Simulation summary

Crystal  Symmetry  System  Theory  Remark  Result
ScW2Al4  I4/mmm  Sn substitutional on Al (Sn_{Al}), 1/16 substitution  AM05  -  average DOS within approximately ±0.4 eV of the Fermi level 0.478 states/eV per atom
double perovskite Ba2YNbO6(110)  -  8.9 Å thick layer  MACE-MPA-0 (machine-learned potential)  -  surface energy σ 1.24 J/m²
LaPtAs  P63/mmc  -  AM05  -  average DOS within approximately ±0.4 eV of the Fermi level 0.369 states/eV per atom
Pt5S4Se3Te3  P1  -  rev-vdW-DF2  -  average DOS within approximately ±0.4 eV of the Fermi level 0.259 states/eV per atom
BaMgS2  -  film, in (001) orientation,, ~9 Å thick, indexed on the ordered crystal's axes, outermost Ba replaced by Sr  r2SCAN meta-GGA  -  calculated band-gap energy 2.98 eV
HfPd2Au  P4/mmm  -  MACE-MPA-0 (machine-learned potential)  -  heat of formation -0.65 eV atom⁻¹
Pd8AuZn2(001)  C2/m  11.8 Å thick layer  GGA-PBEsol  -  surface energy σ 1.87 J/m²
HfTiMnRh  P4mm  neutral Rh-on-Hf antisite, 32-atom cell, from the pure elements  MACE-MPA-0 (machine-learned potential)  -  formation enthalpy 0.64 eV
D019 Ti3Sn  P63/mmc  -  v2-sregTM  -  average DOS within approximately ±0.4 eV of the Fermi level 1.193 states/eV per atom
ordered AlP0.2As0.8  Imm2  -  WC  doubtful  electron effective mass 0.32 m₀
CsHSe  -  film, in (100) orientation,, ~10 Å thick, indexed on the ordered crystal's axes, outermost Cs replaced by Rb  GGA-PBEsol  -  IP 4.25 eV
Na3CuHg2Ge2S8  C2  -  GGA-PBEsol  -  electron effective mass 0.16 m₀
Rb2CaCl2I2  I4/mmm  neutral Rb interstitial, 35-atom cell, from the pure elements  GGA-PBEsol  -  formation enthalpy 1.41 eV
Ta4FePt  P4/mcc  (101) surface, 7.9 Å film  r2SCAN meta-GGA  -  surface energy σ 2.77 J/m²
Ga2GeO5  Pnnm  C substitutional on Ga (C_{Ga}) (5-fold site), 1/8 substitution  r2SCAN+D3(BJ)-ATM  -  energy of substitution 6.44 eV
BaSn3S4  Pm  In substitutional on Sn (In_{Sn}) (site 3 of 3), 1/12 substitution  r2SCAN meta-GGA  -  calculated width of the largest electronic gap close to E_F 0.785 eV; calculated HOMO-LUMO gap 0.000 eV